Simulation summary

[rev-vdW-DF2] amorphous SiO2 slab bearing 4.1 OH per square nanometer of surface, band of the Si-O stretch of OH bonded to Si (mixed with the bend of OH bonded to Si; Si-O stretch of O bonded to Hf and Si; the higher in wavenumber of 2 such; 2 modes per cell) at the reacting site before the step O-H* + (O)2Hf(C5H5)(NMe2)* → (O)3Hf(C5H5)* + HNMe2 (earlier: HfCp(NMe2)3 binds at O-H and loses NMe2 as HNMe2, then the grafted group loses NMe2 as HNMe2 to another O-H), 1.5 nm² cell (remark: such values missed their lab check in r2SCAN+rVV10; one small patch, and a learned potential made the glass): harmonic freq. (intensity-weighted avg.) = 959 1/cm